First-principles data

Within PBE+D3(BJ), NbMo3S6Se2 [P3m1] is found to have a density of states within about 0.4 eV of the Fermi level of 0.198 states/eV per atom. monoclinic TaZr2TiO8 (tantalum zirconium titanium oxide) [C2/m] was studied in DFT (PBE) (remark: doubtful), where its density of states within about 0.4 eV of the Fermi level equals 0.275 states/eV per atom and its spin polarisation near the Fermi level equals 64.65 %.